First-principles data

monoclinic HfO2 in P21/c, Ta on Hf's site next to interstitial N, charge -3, spin 1/2, about C1 symmetry, nucleus: Ta with 6 O at 1.98 to 2.33 Å and 1 N at 2.10 Å, part of the defect and with the most spin by r2SCAN on HSE06 geometries => spin density integrated over the atom's Voronoi cell 0.624 electrons
HfZrO4 (hafnium zirconate) in Pc, Ti(Hf)-Al(Zr) pair, polar orthorhombic phase, Hf and Zr in alternate (001) planes, charge 0, spin 1/2, about C1 symmetry, nucleus: Ti with 7 O at 1.89 to 2.60 Å, part of the defect, 3.21 Å from the atom with the most spin by HSE06 (remark: a lower, rearranged state exists) => spin density integrated over the atom's Voronoi cell -0.004 electrons, d-orbital spin population in the atom's PAW sphere -0.004 electrons
diamond cubic Si in Fd-3m, Ga on Si's site next to S on Si's site, charge 0, spin 1/2, about C3v symmetry, nucleus: Si with 4 Si at 2.35 to 2.37 Å, 3.78 Å from the atom with the most spin, mean of 6 alike by PBEsol on HSE06 geometries (remark: probably depends on the cell's size) => spin density integrated over the atom's Voronoi cell 0.013 electrons
4H-SiC in P63mc, Sc on Si's site next to interstitial C, 4H polytype, charge -2, spin 1/2, on the quasi-cubic site of Si, about Cs symmetry, nucleus: C with 1 C at 1.39 Å, 2 Si at 1.73 to 1.86 Å and 1 Sc at 2.11 Å, part of the defect and with the most spin, mean of 2 alike by r2SCAN on HSE06 geometries => spin density integrated over the atom's Voronoi cell 0.260 electrons